Simulation summary

At the rev-vdW-DF2//r²SCAN+rVV10 level, the reaction O-H* + O-TiCl3* → (O)2TiCl2* + HCl (later ligand exchange; following O-H* + TiCl4 → O-TiCl3* + HCl; the grafted Ti is bonded to one O and two OH of the surface) on hydroxyl-terminated α-Al₂O₃(0001), 15.3 bridging OH per nm² (cell cross-section 1.37 nm² parallel to the surface) (remark: r2SCAN+rVV10 missed its lab check on barriers) shows an activation barrier of 0.99 eV, a reverse barrier (from the adsorbed products) of 0.31 eV and an overall barrier (largest rise from any state to a later one, desorption included) of 1.22 eV.
At the r²SCAN+rVV10 level, the reaction Si-O + H2O → Si-OH + H-O of one molecule with one Si-O bond in amorphous SiO2 (at the bond with the lowest transition state found) (remark: barely checked against measurements; a learned potential made the glass; probably about 0.2 eV too low, to judge by coupled cluster on molecules; the attacked bond doesn't fully break) shows an activation barrier (from the molecule's lowest state beside the bond) of 0.79 eV.
At the rev-vdW-DF2//r²SCAN+rVV10 level, the reaction BCl3 → BCl2* + Cl* (opening one of the surface's Si-Si bonds) on Si(100) (2×1) reconstructed surface with every dimer atom capped by one H (cell footprint 1.18 nm²) (remark: r2SCAN+rVV10 missed its lab check on barriers) shows an activation barrier (from the adsorbed state) of 1.72 eV and a transition-state energy (relative to the separated reactants) of 1.46 eV.
At the r²SCAN+rVV10 level, the reaction Mo(CO)6 → Mo(CO)5* + CO* (with further changes of bonds) on bare (001) face of TiSi₂ in the C54 structure (Strukturbericht notation) (cell footprint 1.57 nm²) (remark: this method missed its lab check on barriers; includes a rearrangement of the surface; other bonds change too; the adsorbed molecule has a nearly broken bond; the slab has a lower form) shows an activation barrier (from the adsorbed state) of 0.47 eV.
At the optB88-vdW//r²SCAN+rVV10 level, the reaction O-H* + Hf(NMe2)4 → O-Hf(NMe2)3* + HNMe2 (Hf(NMe2)4 = tetrakis(dimethylamido)hafnium) on amorphous InGaZnO₄ with 6.9 OH/nm² (cell footprint 1.16 nm²) (remark: r2SCAN+rVV10 missed its lab check on barriers; a lower path may exist; a lower, reacted state exists; one patch of a glass that a learned potential made; the slab has a lower form) shows an activation barrier (from the adsorbed state) of 0.83 eV.
According to HSE06-D3(BJ)//r²SCAN+rVV10, the etch step *OH + *OH → *O + H2O(g) (H2O forming from OH and a neighbouring OH; once the site has reacted with 2 HCl) on pristine NiO(100) surface (simulation cell with a 1.38 nm² cross-section parallel to the surface) (remark: not checked against measurements; no Hubbard U; the initial surface may have a lower form) has an activation barrier of 1.85 eV and a reverse barrier (from the adsorbed products) of 0.56 eV.
According to r²SCAN+rVV10, the reaction PH3(g) → PH2* + H* (dissociative adsorption) at two neighbouring atoms of a step's edge (bare Si and bare Si) on otherwise H-covered 4H-SiC(000-1) with bilayer steps (2.62 nm² cell) (remark: this method missed its lab check on barriers; a barrierless path may exist; a spin crossing wasn't calculated) has an activation barrier (from the adsorbed state) of 0.22 eV and a reverse barrier of 2.71 eV.
According to optB88-vdW//r²SCAN+rVV10, the reaction imidazole → C3H3N2* + H* (by C-H scission, on the surface's metal atoms) on pristine TiN(100) (cell footprint 1.16 nm²) (remark: r2SCAN+rVV10 missed its lab check on barriers; its electronic state is in doubt) has an activation barrier (from the adsorbed state) of 1.14 eV and a transition-state energy (relative to the separated reactants) of 0.03 eV.
At the r²SCAN+rVV10 level, the reaction H2 → H* + H* on bare NiAl(110) (0.92 nm² cell) (remark: this method missed its lab check on barriers) shows an activation barrier (from the adsorbed state) of 0.07 eV and a transition-state energy (relative to the separated reactants) of -0.01 eV.
At the HSE06-D3(BJ)//r²SCAN+rVV10 level, the reaction Si2H6(g) → SiH3* + SiH3* (dissociative adsorption) at the two atoms of one dimer (bare Si and bare Si) on Si(001)-(2×1) with H on the surrounding sites and one Sn atom in the nearest non-bonded equivalent top-layer site (cell cross-section 2.36 nm² parallel to the surface) (remark: r2SCAN+rVV10 missed its lab check on barriers) shows an activation barrier (from the adsorbed state) of 0.59 eV, a transition-state energy (relative to the separated reactants) of -0.07 eV, a reverse barrier of 2.82 eV and an overall barrier (largest rise from any state to a later one) of 0.59 eV.
According to r²SCAN+rVV10, the reaction Ge-H* + SiH2Cl2 → Ge-SiH2Cl* + HCl on Ge(100)-(2×1), with one H on each dimer atom (1.28 nm² cell) (remark: this method missed its lab check on barriers) has an activation barrier (from the adsorbed state) of 1.68 eV and a transition-state energy (relative to the separated reactants) of 1.38 eV.
At the RPBE//r²SCAN+rVV10 level, the ligand transfer O* + SO2Cl2 → O-SO2Cl* + Cl*, which hands Cl to a top Zr atom (originally bonded to 6 O) on ZrO₂(1̄11) (monoclinic phase, bare surface) (simulation cell with a 1.33 nm² cross-section parallel to the surface) (remark: not checked against measurements) shows an activation barrier (from the adsorbed state) of 0.56 eV, a transition-state energy (relative to the separated reactants) of 0.83 eV, a reverse barrier of 2.27 eV and an overall barrier (largest rise from any state to a later one) of 0.83 eV.
At the HSE06-D3(BJ)//r²SCAN+rVV10 with a ωB97M-V cluster correction level, the etch step (*Ge)(*Si)SiCl2 → the surface without it + SiCl2(g) (SiCl2 leaving; once the site has reacted with 1 HCl) on Si₀.₅Ge₀.₅(100)-(2×1) surface, each dimer atom capped by one Cl (simulation cell with a 1.22 nm² cross-section parallel to the surface) (remark: r2SCAN+rVV10 missed its lab check on barriers; a lower path may exist; includes the strain of a crowded layer; one random arrangement of the alloy; the saddle may be that of another motion) shows an activation barrier of 2.45 eV and an overall barrier (largest rise from any state to a later one, desorption included) of 3.02 eV.
At the r²SCAN+rVV10 level, the etch step (*N)2(*NH)SiH + HF(g) → (*N)2(*NH)SiF + H2(g) (HF replacing H) on β-Si3N4(0001) with 6.0 NH2 and 6.0 NH per nm² (1.50 nm² cell) (remark: this method missed its lab check on barriers) shows an activation barrier (from the adsorbed state) of 1.58 eV, a transition-state energy (relative to the separated reactants) of 0.96 eV and a reverse barrier (from the adsorbed products) of 2.66 eV.
At the HSE06-D3(BJ)//r²SCAN+rVV10 level, the ligand transfer F* + SiCl2(CH3)2 → Cl* + SiFCl(CH3)2, which hands Cl to a top Ga atom (originally bonded to 5 F) on (011̄2) GaF₃ at the fivefold site (simulation cell with a 2.01 nm² cross-section parallel to the surface) (remark: r2SCAN+rVV10 missed its lab check on barriers) shows an activation barrier (from the adsorbed state) of 0.50 eV, a transition-state energy (relative to the separated reactants) of -0.48 eV and a reverse barrier (from the adsorbed products) of 0.94 eV.
At the optB88-vdW//r²SCAN+rVV10 level, the reaction MoCl5 → MoCl4* + Cl* at a full inhibitor layer of butyl(dimethylamino)dimethylsilane (bound by SiMe2(nBu)(NMe2) → SiC8H20N* + ½ H2; 2.0 per nm²), less one molecule per cell, on clean W(110) (cell footprint 1.48 nm²) (remark: not checked against measurements; from a constrained structure, not a true saddle; its electronic state is in doubt) shows an activation barrier (from the adsorbed state) of 0.41 eV.
At the r²SCAN+rVV10 level, the reaction Ru(dmbd)(CO)3 → Ru(dmbd)(CO)2* + CO (Ru(dmbd)(CO)3 = tricarbonyl(2,3-dimethylbutadiene)ruthenium) on amorphous HfO2 with 6.7 OH per nm² (1.19 nm² cell) (remark: this method missed its lab check on barriers; one patch of a glass that a learned potential made; other bonds change too; the saddle may be that of another motion) shows an activation barrier (from the adsorbed state) of 1.81 eV and a transition-state energy (relative to the separated reactants) of 0.72 eV.
At the rev-vdW-DF2 on r²SCAN+rVV10 geometries level, the reaction Si-O + NH3 → Si-NH2 + H-O of one molecule with one Si-O bond in Si₃₀C₁₀O₅₅H₃₀ supercell representing OSG (SiCOH) with 1 terminal methyl per 3 Si (breaking one 1.62 Å bond, chosen for its low saddle-point energy, between an attacked Si with 4 O ligands and a leaving O linking 2 Si at an angle of 122°) (remark: barely checked against measurements; the glass is a bond-switching model; probably about 0.2 eV too low, to judge by coupled cluster on molecules; the starting state may be no true minimum) shows an activation barrier (from the molecule's lowest state beside the bond) of 1.17 eV.
According to rev-vdW-DF2//r²SCAN+rVV10, the reaction H2 → H* + H* (on the surface's metal atoms) on bare tetragonal W2N(001), of the β-Mo2N type (cell footprint 1.46 nm²) (remark: r2SCAN+rVV10 missed its lab check on barriers; its electronic state is in doubt; the adsorbed molecule has a nearly broken bond; the slab has a lower form) has an activation barrier (from the adsorbed state) of 0.07 eV.
According to r²SCAN+rVV10, the etch step *Au + *Cl → AuCl(g) (the Au is an adatom, and takes Cl from the terrace) on Au(111) with 0.9 Cl/nm² on the terrace (simulation cell with a 1.16 nm² cross-section parallel to the surface) (remark: not checked against measurements; a higher saddle may lie on the way) has an activation barrier of 0.04 eV, a reverse barrier (from the adsorbed products) of 0.25 eV and an overall barrier (largest rise from any state to a later one, desorption included) of 2.76 eV.
At the rev-vdW-DF2//r²SCAN+rVV10 level, the reaction Hf(OtBu)4 → Hf(OtBu)3* + OtBu* (Hf(OtBu)4 = tetrakis(tert-butoxo)hafnium) on amorphous TiO2 with 4.1 OH per nm² (1.46 nm² cell) (remark: r2SCAN+rVV10 missed its lab check on barriers; crowded by its periodic images; one patch of a glass that a learned potential made) shows an activation barrier (from the adsorbed state) of 0.35 eV and a transition-state energy (relative to the separated reactants) of -1.66 eV.
According to ωB97M-V//r²SCAN+rVV10, the reaction Mo(CO)6 → Mo(CO)5* + CO on AlN(0001) slab in which three of every four top aluminum atoms carry NH₂ and the fourth carries NH₃ (cell footprint 1.00 nm²) (remark: r2SCAN+rVV10 missed its lab check on barriers; the polar slab has an unscreened field) has an activation barrier (from the adsorbed state) of 1.35 eV and a transition-state energy (relative to the separated reactants) of 0.84 eV.
At the optB88-vdW//r²SCAN+rVV10 level, the reaction MoO2Cl2 → MoO2Cl2* (between the inhibitors) at a full inhibitor layer of butylamine (bound by BuNH2 → C4H10N* + ½ H2; 5.9 per nm²) on clean Mo(110) (cell footprint 1.54 nm²) (remark: not checked against measurements; the adsorbed precursor is ionized, so this holds only at about one per cell; the inhibitors move aside, over an unknown barrier; the top may be a constrained point on the way into the layer) shows an activation barrier (from the adsorbed state) of 2.26 eV.
According to HSE06-D3(BJ)//r²SCAN+rVV10, the reaction BuSH → SBu* + H* (by S-H scission; BuSH = butanethiol) on amorphous Ta₂O₅ with 4.7 OH/nm² (cell footprint 1.27 nm²) (remark: r2SCAN+rVV10 missed its lab check on barriers; one patch of a glass that a learned potential made; the slab has a lower form) has an activation barrier (from the adsorbed state) of 0.77 eV and a transition-state energy (relative to the separated reactants) of -0.60 eV.
According to rev-vdW-DF2//r²SCAN+rVV10, the reaction MoOCl4 → MoOCl3* + Cl* (dissociative adsorption) on clean Cu(111) (cell cross-section 0.88 nm² parallel to the surface) (remark: r2SCAN+rVV10 missed its lab check on barriers; a higher saddle may lie on the way; the saddle covers only a later part of the step) has an activation barrier (from the start of the path) of 0.02 eV, a transition-state energy (relative to the separated reactants) of -2.13 eV and a reverse barrier of 0.05 eV.
At the r²SCAN+rVV10 level, the ligand transfer F* + SiCl4 → Cl* + SiFCl3, which hands Cl to a top Al atom (originally bonded to 4 F and 2 O) on non-crystalline AlOF (simulation cell with a 1.39 nm² cross-section parallel to the surface) (remark: this method missed its lab check on barriers; a lower path may exist; one site of one small amorphous model; the starting site has a lower form) shows an activation barrier (from the adsorbed state) of 1.20 eV, a transition-state energy (relative to the separated reactants) of 0.68 eV, a reverse barrier (from the adsorbed products) of 1.61 eV and an overall barrier (largest rise from any state to a later one, desorption included) of 1.20 eV.
At the r²SCAN+rVV10 level, the reaction SiHCl3(g) → SiHCl2* + Cl* (dissociative adsorption; SiHCl2 goes to the As atom and Cl to the Si atom) at the two atoms of one dimer (bare Si and bare As) on H-terminated Si(001)-(2×1) except at the reaction site (cell cross-section 2.36 nm² parallel to the surface) (remark: this method missed its lab check on barriers) shows an activation barrier (from the adsorbed state) of 0.94 eV, a transition-state energy (relative to the separated reactants) of 0.61 eV, a reverse barrier of 0.98 eV and an overall barrier (largest rise from any state to a later one) of 0.94 eV.
According to r²SCAN+rVV10, the etch step *RuCl2 + *Cl → RuCl3(g) (the Ru is an adatom, and takes Cl from the terrace) on Ru(0001) with 4.0 Cl per nm² on its terrace (1.01 nm² cell) (remark: not checked against measurements; a structure isn't fully relaxed; other bonds change too) has an activation barrier of 0.91 eV and a reverse barrier (from the adsorbed products) of 0.51 eV.
According to RPBE//r²SCAN+rVV10, the reaction H* + H* → H2(g) (recombinative desorption) at two bonded surface atoms (Ge-H and Sn-H) on H-covered Ge(110) (1.36 nm² cell) (remark: r2SCAN+rVV10 missed its lab check on barriers; a higher saddle may lie on the way; the surface rearranged as it relaxed) has an activation barrier of 1.68 eV and a reverse barrier (from the adsorbed products) of 1.27 eV.
At the r²SCAN on r²SCAN+rVV10 geometries level, the reaction Si-O + H2O → Si-OH + H-O of one molecule with one Si-O bond in non-crystalline La₂Si₂O₇ (scission of one typical 1.6 Å bond, first shell of attacked Si: 4 O, of departing O: 1 Si + 2 La, O-centered angles involving this bond 124° and 134°) (remark: barely checked against measurements; a learned potential made the glass; other bonds change too; probably about 0.2 eV too low, to judge by coupled cluster on molecules; the search is unsure in glasses with a metal; the highest of 3 saddles; includes the molecule's move from another atom, where it may react more easily; a higher saddle may lie on the way) shows an activation barrier (from the molecule's lowest state beside the bond) of 1.63 eV.
According to rev-vdW-DF2//r²SCAN+rVV10, the reaction InCH3(g) + H* → InH(CH3)* (insertion in a surface bond) at a surface P atom on H:InP(001)-2×2 (one hydrogen atom per dimer, 1.39 nm² surface cell) (remark: not checked against measurements; a lower path may exist) has an activation barrier (from the adsorbed state) of 0.73 eV, a transition-state energy (relative to the separated reactants) of 0.01 eV and a reverse barrier of 1.00 eV.
At the RPBE//r²SCAN+rVV10 level, the etch step *Co + *I → CoI(g) (the Co is an adatom, and takes I from the terrace) on Co(0001) with 1.2 I/nm² on the terrace (simulation cell with a 0.84 nm² cross-section parallel to the surface) (remark: not checked against measurements; a higher saddle may lie on the way) shows an activation barrier of 0.13 eV and a reverse barrier (from the adsorbed products) of 0.06 eV.